DFT results

crystal & case & method & remark & result \\
\hline
Al at the Σ5 (001) twist grain boundary in bcc Mo & one solute atom per 0.99 nm² & DFT (PBEsol) & only its sign in r2SCAN was checked against measurements & change in Griffith work of interfacial separation per solute atom (Rice-Wang, negative if embrittling), solute kept at the site where cleavage finds it -0.87 eV \\
O impurity at a Σ19 [11̄0](331) symmetric tilt GB in fcc Cu & one solute atom per 1.11 nm² & RPBE & only its sign in r2SCAN was checked against measurements & effect of solute on work of separation, per solute atom, Rice-Wang (positive = cohesion-enhancing, negative = embrittling), ground-state solute site on either fracture surface -1.19 eV \\